Computed values

Compound	Symmetry	System	Theory	Remark	Result
Ta5W3	#123	(110) surface plane, thickness t = 6.8 Å	r2SCAN+SOC	-	electron work function 4.86 eV
Nb2Mo3	R-3m	(10-11) surface, 11.2 Å film	HSEsol	-	theoretical bandgap energy 0.00 eV
Nb2MoAlC2	#156	neutral v_Nb center (site 4 of 4), 48-atom supercell	BEEF-vdW	doubtful: the cells may differ in a second way, such as a distortion that only some of them made, so their differences needn't come from the stated change	average DOS within approximately ±0.4 eV of the Fermi level 0.480 states/eV per atom
theta-tantalum(III) nitride	#187	(11-20) surface plane, thickness t = 8.8 Å	r2SCAN+rVV10	doubtful: it includes the strain energy of another functional's geometry	surface energy per unit area 3.80 J/m^2
La2SnSe5	-	(100) thin film, roughly 12 angstroms thick, using the ordered phase's crystallographic axes, outermost selenium atoms replaced by tellurium	TM	-	average DOS within approximately ±0.2 eV of the Fermi level 0.111 states/eV per atom
Y5SiSe4	I4/m	(100) surface, 4.5 Å film	HSE	-	theoretical bandgap energy 0.00 eV
RbLiHgF6	#149	neutral F_i center, 27-atom supercell	r²SCAN	-	average DOS within approximately ±0.4 eV of the Fermi level 0.408 states/eV per atom
NiV2Se4	P-1	-	PBEsol+DMFT	-	theoretical bandgap energy 0.00 eV